tetrarooseveltite (bismuth(III) arsenate), (114) facet by DFT-r2SCAN => surface formation energy 0.64 J/m^2
Ga16Al15Si2As31 in Cm, (10-3) surface by DFT-r2SCAN => surface formation energy 0.80 J/m^2